DFT results

Hf2AuB2 (space group Cmmm)
functional: r2SCAN+SOC
mean atomic volume: 13.7 Å^3/atom